With DFT (r2SCAN), we obtain for interstitial H (charge 0; as H on metal; nearest metals Zn at 1.8 Å, Ga at 2.4 Å, Ga at 2.6 Å, Ga at 3.1 Å and Ga at 3.3 Å) in amorphous 1:3:2 indium-gallium-zinc oxide (remark: not checked against measurements; a learned potential made the glass; this form is never the stable one in HSE06) an overall ESR hyperfine broadening from In, Ga and H nuclei (standard deviation σ) of 19.5 mT, a standard deviation σ of the entire In, Ga and H hyperfine pattern in ESR after removing the nucleus with the largest contribution of 2.3 mT and a participation ratio (PR) of the spin density as a fraction of a roughly 170-atom cell of 0.028.
With DFT (r2SCAN), we obtain for an O vacancy (charge +1; the missing O was bonded to 4 In; nearest metals In at 2.0 Å, In at 2.3 Å, In at 2.6 Å, In at 3.4 Å and In at 3.9 Å) in amorphous indium gallium oxide with an atomic In:Ga ratio of 3:1 (remark: not checked against measurements; a learned potential made the glass; it may ionize in a larger cell; this form is never the stable one in HSE06) an overall ESR hyperfine broadening from In, Ga and H nuclei (standard deviation σ) of 220.1 mT, a standard deviation σ of the entire In, Ga and H hyperfine pattern in ESR after removing the nucleus with the largest contribution of 68.4 mT and a participation ratio (PR) of the spin density as a fraction of a roughly 180-atom cell of 0.062.
With HSE06 on r2SCAN geometries, we obtain for an O vacancy (charge +1) in amorphous 4:2:3 indium-gallium-zinc oxide (remark: not checked against measurements; a learned potential made the glass; such forms are almost never the stable ones; most sites may ionize in a larger cell) a total In, Ga and H hyperfine broadening of the ESR signal (1σ), average of 18 sites of 223.6 mT, a lowest root-mean-square width of the overall ESR hyperfine envelope from In, Ga and H nuclei among 18 sites of 52.5 mT, a maximum standard deviation of the full EPR spectrum due to In, Ga and H hyperfine coupling among 18 sites of 618.8 mT and a site-to-site scatter (1σ, 18 sites) in the standard deviation of the entire EPR pattern arising from In, Ga and H hyperfine interactions of 151.5 mT.
With HSE06 on r2SCAN geometries, we obtain for an O vacancy holding one H (charge 0; as H on metal; the missing O was bonded to 1 In, 1 Ga and 1 Zn; nearest metals In at 1.8 Å, Zn at 2.0 Å, Ga at 2.3 Å, In at 3.7 Å and Zn at 4.1 Å) in a-InGaZnO4 (low density, 4.75 g/cc) (remark: not checked against measurements; a learned potential made the glass; this form is never the stable one in HSE06) an overall ESR hyperfine broadening from In, Ga and H nuclei (standard deviation σ) of 483.0 mT, a standard deviation σ of the entire In, Ga and H hyperfine pattern in ESR after removing the nucleus with the largest contribution of 24.4 mT and a participation ratio (PR) of the spin density as a fraction of a roughly 170-atom cell of 0.036.
With HSE06 on r2SCAN geometries, we obtain for an O vacancy holding one H (charge 0; as H on metal; the missing O was bonded to 1 In and 3 Zn; nearest metals Zn at 1.9 Å, Zn at 2.0 Å, In at 2.2 Å, Zn at 2.2 Å and Zn at 3.1 Å) in amorphous In-Ga-Zn oxide (In:Ga:Zn = 5:1:6) (remark: not checked against measurements; a learned potential made the glass; it may ionize in a larger cell; this form is never the stable one in HSE06) an overall ESR hyperfine broadening from In, Ga and H nuclei (standard deviation σ) of 40.7 mT, a standard deviation σ of the entire In, Ga and H hyperfine pattern in ESR after removing the nucleus with the largest contribution of 31.0 mT and a participation ratio (PR) of the spin density as a fraction of a roughly 160-atom cell of 0.086.
Calculations on an O vacancy holding one H (charge 0; as H on metal; the missing O was bonded to 2 Ga and 1 Zn; nearest metals Ga at 1.9 Å, Ga at 2.0 Å, Ga at 2.5 Å, Zn at 2.5 Å and Zn at 3.1 Å) in amorphous gallium zinc oxide with an atomic Ga:Zn ratio of 1:5 with HSE06 on r2SCAN geometries (remark: not checked against measurements; a learned potential made the glass; this form is never the stable one in HSE06) yield an overall ESR hyperfine broadening from In, Ga and H nuclei (standard deviation σ) of 74.6 mT, a standard deviation σ of the entire In, Ga and H hyperfine pattern in ESR after removing the nucleus with the largest contribution of 1.9 mT and a participation ratio (PR) of the spin density as a fraction of a roughly 150-atom cell of 0.042.
Calculations on an O vacancy (charge +1) in amorphous In-Ga-Zn oxide (In:Ga:Zn = 1:1:4) with LAK on r2SCAN geometries (remark: not checked against measurements; a learned potential made the glass; such forms are almost never the stable ones; some sites may ionize in a larger cell) yield a total In, Ga and H hyperfine broadening of the ESR signal (1σ), average of 21 sites of 74.0 mT, a lowest root-mean-square width of the overall ESR hyperfine envelope from In, Ga and H nuclei among 21 sites of 2.6 mT, a maximum standard deviation of the full EPR spectrum due to In, Ga and H hyperfine coupling among 21 sites of 412.3 mT and a site-to-site scatter (1σ, 21 sites) in the standard deviation of the entire EPR pattern arising from In, Ga and H hyperfine interactions of 95.6 mT.
Calculations on an O vacancy (charge +1; the missing O was bonded to 2 In and 2 Ga; nearest metals Ga at 1.8 Å, In at 2.5 Å, Ga at 2.6 Å, In at 2.8 Å and Ga at 3.4 Å) in amorphous indium gallium oxide with an atomic In:Ga ratio of 2:1 with HSE06 on r2SCAN geometries (remark: not checked against measurements; a learned potential made the glass; it may ionize in a larger cell; this form is never the stable one in HSE06) yield an overall ESR hyperfine broadening from In, Ga and H nuclei (standard deviation σ) of 108.1 mT, a standard deviation σ of the entire In, Ga and H hyperfine pattern in ESR after removing the nucleus with the largest contribution of 28.7 mT and a participation ratio (PR) of the spin density as a fraction of a roughly 180-atom cell of 0.025.